Q: What does DFT (PBEsol) give for SnGe2Si3N8 (#6)?
A: The calculated smallest direct gap is 2.547 eV.

Task: estimate the rigid-ion Morse (force field) result for Ti3Sr2BaO9 (#164) (+1% (11-20) biaxial strain).
Answer: volume 12.5 Å³ per atom

Q: What does DFT-LDA give for Pb3Si (#160)?
A: The elastic constant C13 is 29.12 GPa, the elastic constant C33 is 70.95 GPa, the elastic constant C44 is 17.41 GPa, the Poisson's ratio (Hill average) is 0.315, the longitudinal speed of sound in a polycrystal is 2.812 km/s and the transverse speed of sound in a polycrystal is 1.461 km/s.

Task: estimate the DFT (PBE) result for TiHf3O8 (#21) (+2% (001) biaxial strain).
Answer: longest distance from Ti to its first shell of neighbours 2.072 Å and strain normal to the (001) plane -2.361 %

Q: What does EAM (force field) give for Mo4W3 (#160) (uniaxially strained by +1.5% along [0001])?
A: The volume is 15.9 Å³ per atom.

Task: estimate the DFT (PBEsol) result for AlMg (#74).
Answer: density 2.244 g/cm³, mean distance to the nearest neighbour 2.988 Å, lattice constant a 6.008 Å, lattice constant b 8.459 Å and lattice constant c 5.976 Å

Q: What does PET-OMat-S (machine-learned potential) give for Ta3SbN4O4 (#8)?
A: The volume is 13.8 Å³ per atom.

Experimentally, WO3 (P21/c) has a smallest direct gap of 3.5 eV (direct optical gap, photoelectrochemical).
Task: estimate the DFT (PBEsol) result for WO3 (#61).
Answer: calculated smallest direct gap 1.390 eV